an O vacancy near the interface of amorphous SiO2 on amorphous InGaZnO4 (model 2), 1.8 Å into the amorphous SiO2 from interface 1, total charge 0, reaction: Si-Si + HF → Si-F + H-Si by HSE06 + transition-state theory with a kT/h prefactor (remark: one path at one site in one model; may include a change elsewhere in the stack; not checked against measurements) -> log10 of the zero-point-corrected reverse rate per second (at 125 °C) -34.4, log10 of the zero-point-corrected reverse rate per second (at 400 °C) -14.9
O vacancy in the near-interface region of SiO2 on strained Si0.75Ge0.25(001) (matched to Si), 0.9 Å into the Si0.75Ge0.25 from interface 1, total charge 0, reaction: Si-Si + H2 → Si-H + H-Si by HISS + transition-state theory with a kT/h prefactor (remark: one path at one site in one model; not checked against measurements) -> log10 of the zero-point-corrected reverse rate per second (at 125 °C) -15.6, log10 of the zero-point-corrected reverse rate per second (at 400 °C) -3.7
threefold-coordinated As with a dangling bond, bonded to one As, one Ga and one In, near the interface of Al2O3 on the As-terminated In0.5Ga0.5As(001) surface, 1.3 Å into the In0.5Ga0.5As from interface 1, the upper As-terminated (001) face of In0.5Ga0.5As against Al2O3, total charge 0, reaction: As-H + HF → As-F + H2 by r2SCAN + transition-state theory with a kT/h prefactor (remark: one path at one site in one model; an end point may not be fully relaxed; more than one step, with one saddle converged; not checked against measurements) -> log10 of the zero-point-corrected reverse rate per second (at 125 °C) -0.7, log10 of the zero-point-corrected reverse rate per second (at 400 °C) 5.1
Si dangling bond back-bonded to two Si and one O near the interface of the HfO2/SiO2/Si(001) stack, 0.5 Å into the Si from interface 4, the lower (001) face of Si against SiO2, total charge 0, reaction: Si-H + H2O → Si-OH + H2 by RPBE + transition-state theory with a kT/h prefactor (remark: one path at one site in one model; more than one step, with one saddle converged; the products have a lower arrangement; not checked against measurements) -> log10 of the zero-point-corrected reverse rate per second (at 125 °C) -3.6, log10 of the zero-point-corrected reverse rate per second (at 400 °C) 3.4